Simulation summary

Compound	System	Functional	Remark	Result
HCl attack on a GaCl₂(H₂O)-PH₂ cluster representing GaP with Ga–P bond rupture in aqueous medium	route starting with metal binding of the new group, in 1 M pre-associated etchant with 3 extra explicit solvent waters	ωB97M-V/C-PCM//B3LYP-D4	this method missed its lab check; includes the metal's uptake of water; the metal may hold too few waters	G(INT1) − G(separated reactants), intact bond, metal with no new group other than water, 25 °C -23.1 kJ/mol
clean (0001) surface of β-Si₃N₄	N atom (bonded to 2 C and Ti, and to Si of the surface; one of 3 alike) of intact adsorbed Ti(NMe2)4, adsorbed at a surface density of 0.67 × 10¹⁴ per cm²	r²SCAN ΔSCF on r²SCAN+rVV10 geometries	its lab check passed, but had no case like this; the surface is metastable, as it has a lower form; at best metastable, as a reacted form is lower	binding energy Eb of the nitrogen 1s level with respect to the vacuum level of the surface without adsorbates (calibrated to one measured line) 405.29 eV; EB(N 1s) − EB(substrate N 1s) 2.65 eV; N 1s CLS in the initial-state approximation, relative to the substrate peak 2.73 eV; relaxation contribution to the N 1s chemical shift with respect to the substrate peak -0.08 eV